Computed values

The ligand transfer F* + Hhfac → hfac* + HF, which hands hfac to a top Ga atom (originally bonded to 5 F) on fivefold site on the (01-12) surface of GaF3 (2.01 nm² surface cell) was studied in HSE06-D3(BJ)//r²SCAN+rVV10 (remark: not checked against measurements), where its pre-reaction adsorption energy, negative for a bound state equals -1.36 eV, its ΔE_r from isolated reactants to desorbed products equals -0.71 eV, its energy change from the separated reactants to the products as adsorbed, desorption not included equals -0.84 eV and its energy change on desorption of the gaseous product equals 0.13 eV.
the reaction Mo((CH3)3CN)2(N(CH3)2)2* → Mo(CH3C(CH2)(CH3)N)((CH3)3CN)(N(CH3)2)2* + H* on Si-terminated tetragonal MoSi2(112) precovered with 3.6 I per nm² (1.65 nm² cell) was studied in harmonic transition-state theory on optB88-vdW//rev-vdW-DF2 (remark: the same calculation in rev-vdW-DF2 missed its lab check on clean surfaces' barriers; the barrier may be too high, as the path starts above the reactants' lowest state; any barrier to entering the layer is left out; may be too fast, as any rise to the separated fragments isn't counted), where its decadic logarithm of the reactive sticking coefficient at 300 °C in the absence of blocking by the layer equals -4.5.
the gas-phase dissociation Y(NH2)(OiPr)2 → Y(NH2)(OiPr) + OiPr was studied in PBE0-D3(BJ)//ωB97X-D3(BJ) (remark: not checked against measurements), where its energy required to break the bond at T = 0 K equals 4.67 eV.
A lead-on-carbon substitution in silicon carbodiimide nitride in No. 41 (μ_Pb = 0 eV and μ_C = 0 eV, referenced to the elements) was studied in r²SCAN with HSE06 band edges (remark: the host itself is unstable; the chemical potentials are unsure; not converged with the cell's size; not checked against measurements), where its formation energy E_f of the defect with charge +1 for a Fermi level at the top of the valence band equals 4.12 eV, its formation energy E_f of the defect with charge 0 for a Fermi level at the top of the valence band equals 5.23 eV, its formation energy E_f of the defect with charge -1 for a Fermi level at the top of the valence band equals 7.87 eV, its formation energy E_f of the defect with charge -2 for a Fermi level at the top of the valence band equals 11.18 eV and its formation energy with the Fermi level at midgap equals 4.99 eV.
The reaction Si-O + CH3OH → Si-OCH3 + H-O of one molecule with one Si-O bond in HfSiO4 in the amorphous state (single site picked for low TS energy, d(Si–O) = 1.62 Å, attacked Si coordination 4 O, leaving O coordination 1 Si + 2 Hf, angles to the bond at that O = 93°, 171°) was studied in r²SCAN+rVV10 (remark: a learned potential made the glass; other bonds change too; the attacked bond doesn't fully break), where its reaction-energy zero-point correction ΔZPE (free gas and pristine glass as reference) equals 0.08 eV.
Within RPBE on r²SCAN+rVV10 geometries, Cu adatom on free-standing single-layer 1T-PtSe2 with a V_Pt monovacancy (remark: not checked against measurements; may not be converged; a trap on the path costs more to leave; from below, a trap on the path costs more to leave; leaving the opening costs more) is found to have a ΔE‡ for upward passage through the sheet, relative to the landing site on the lower face of 0.90 eV.
an MFM capacitor at V = 0 (film: Pca21 HfO2 (001), both electrodes: Mo (110)) (8 cation planes thick, bcc Mo strained to fit the film, abrupt single-domain model, polarization counted from cubic fluorite, with 1/2 O added and 1/2 H added for each outermost cation at its top interface, polarized away from the top interface, at the interface that the polarization points away from) was studied in r²SCAN+rVV10 (remark: not checked against measurements), where its distance along the interface normal from the film's last cations to the 1st electrode layer equals 3.08 Å, its first-layer buckling of the electrode equals 0.30 Å, its Bader charge summed over the near half of the electrode, per interface area equals 7.92 e/nm², its average net Bader charge of the outermost H in the film equals -0.46 e, its average net Bader charge of the outermost O in the film equals -1.20 e and its greatest out-of-plane protrusion of the film's H atoms past its interfacial cation layer equals 1.69 Å.
SiH3CH3(ads) → CH3(ads) + SiH3(ads) on the Si-terminated (111) surface of NiSi2 at a CH2CHCH2 precoverage of 5.2 nm⁻² (surface cell area 1.15 nm²) was studied in harmonic transition-state theory on rev-vdW-DF2 (remark: this method missed its lab check on clean surfaces' barriers; the layer has a lower arrangement that the search missed; the barrier may be too high, as the path starts above the reactants' lowest state; the layer rearranges into a higher form than its reference, and a lower one may exist; the search may have missed a lower arrangement of the layer), where its decadic logarithm of the reactive sticking coefficient at 300 °C in the absence of blocking by the layer equals -31.0.
Within PBE0-D4//rev-vdW-DF2, solid Pr(phen)(S2CNEt2)3 (molecular crystal, space group P21/c, 4 formula units per primitive cell) (remark: the same calculation in rev-vdW-DF2 missed its lab check on differences between like compounds) is found to have an E_sub (no ZPE or thermal corrections) of 243.2 kJ/mol, a sublimation enthalpy at 298 K, estimated as the static lattice energy magnitude minus 2RT of 238.2 kJ/mol and a D4 dispersion contribution to the static sublimation energy of 224.9 kJ/mol.
Within LDA on r²SCAN+rVV10 geometries, a ferroelectric Pca2_1 HfO2(001) film sandwiched between N-terminated NbN(111) electrodes under short-circuit conditions (8 cation layers, rock-salt NbN strained to match the film, abrupt interfaces, single domain, polarization referenced to cubic fluorite) (remark: not checked against measurements; an electrode reconstructed) is found to have an out-of-plane electric field E_film (negative if opposed to the polarization P) of 7.6 MV/cm.
Within HSE06-D3(BJ)//r²SCAN+rVV10, the reaction Mg(C5H5)2(g) → MgC5H5* + C5H5* (dissociative adsorption; MgC5H5 goes to the Ga atom and C5H5 to the N atom) at two top atoms that face each other across a trough (bare Ga and bare N) on GaN(11-20) surface without adsorbates (1.14 nm² surface cell) (remark: r2SCAN+rVV10 missed its lab check on barriers; a higher saddle may lie on the way; a lower path may exist; crowded by its periodic images; one fragment hasn't reached its own site; the saddle covers only a later part of the step) is found to have an activation barrier relative to the adsorbed state of 2.93 eV, an apparent activation energy (TS relative to the separated reactants) of 0.82 eV and an overall energy barrier (largest rise from any state to a later one) of 2.93 eV.
Within r²SCAN + T-matrix and Boltzmann transport, a lead-on-carbon substitution in 3C-carborundum in No. 216 (defect conc. 1E20/cm3, q = +3, 3 unpaired e⁻, excl. free-carrier scattering) (remark: this method missed its lab check on dopants that give free carriers; the defect's scattering is probably a little low; leaves out scattering by the defect's spin or reorientation) is found to have a loss of lattice thermal conductivity (LTC) at 300 K of 71 % and an increase in thermal resistivity at 300 K of 4.7 m K/kW.
Within r²SCAN, an O atom (bonded to 3 Ga; to 2 Ga without the defect; 3.54 Å from the defect) at interstitial H (charge -1; as a hydroxyl; nearest metals Ga at 2.5 Å, Ga at 2.6 Å, Ga at 2.8 Å, Ga at 3.0 Å and Ga at 3.2 Å) in amorphous indium-gallium oxide (1:5 In:Ga) (remark: such values missed their lab check; a learned potential made the glass; metals trap two of the electrons, and in HSE06 such forms are almost never as stable as charge +1; includes a lasting rearrangement of the glass) is found to have a ¹⁷O quadrupolar coupling constant C_Q of 3.20 MHz and an electric-field-gradient (EFG) asymmetry η of 0.76.
Within HSE06, a tantalum-on-zirconium substitution paired with a germanium-on-zirconium substitution in monoclinic zirconium oxide in No. 14 (most stable geometry for each charge state) (remark: its two charges lie on unlike sites or axes; not checked against measurements) is found to have a (+1/-1) charge transition level above the VBM at -1.5% hydrostatic volume change of 3.796 eV, a (+1/-1) charge transition level above the VBM at +1.5% hydrostatic volume change of 3.591 eV, a thermodynamic transition level ε(+1/-1) relative to the valence band maximum under -2% biaxial strain in the (001) plane of 4.123 eV, a thermodynamic transition level ε(+1/-1) relative to the valence band maximum under +2% biaxial strain in the (001) plane of 3.339 eV, a CTL (+1/-1) referenced to the valence band edge at -1% strain, uniaxial loading along [100] of 3.762 eV and a CTL (+1/-1) referenced to the valence band edge at +1% strain, uniaxial loading along [100] of 3.602 eV.
Within r²SCAN molecular dynamics, a primary knock-on boron atom in boron nitride (hexagonal BN structure, bonded to 3 N, 192-atom cell at 0 K, at r2SCAN+rVV10's lattice, kicked about 3° off [-1010], 3° from pointing at a bonded neighbour, on a line that passes 0.1 Å from the N atom 1.4 Å ahead) (remark: not checked against measurements) is found to have a total formation energy of the relaxed defects left by a recoil of 39.1 eV of 9.31 eV and a total formation energy of the relaxed defects left by a recoil of 42.8 eV of 10.11 eV.
Within TASK, a Si vacancy near the interface of pseudomorphic Si on Si0.75Ge0.25(001) (2.1 Å into the Si0.75Ge0.25 from interface 1, at a site bonded to 4 Si) (remark: one site in one model; one charge is only metastable; a nearby site is lower; a lower state of another sort isn't counted; the same calculation in HSE06 missed its lab check) is found to have a +2/+1 trap level above the Si0.75Ge0.25 valence band edge of -0.27 eV and a +1/0 trap level above the Si0.75Ge0.25 valence band edge of -0.15 eV.